Formula; Symmetry; Theory; Remark; Result
ScPdGa; P-6m2; PET-OMat-S (machine-learned potential); -; E_form -0.81 eV atom⁻¹
Cu3Au-type PdCu3; -; HSE03; -; density of states N(E) averaged over approximately E_F ± 0.2 eV 0.253 states/eV per atom
Ag2CuSn; Imm2; hybrid DFT (HSE06); -; calculated energy gap 0.00 eV
NaGaSe2; R-3m; PET-OMAD-S (machine-learned potential); without LO-TO splitting; highest phonon wavenumber at q = 0 (without LO–TO splitting) 236 cm-1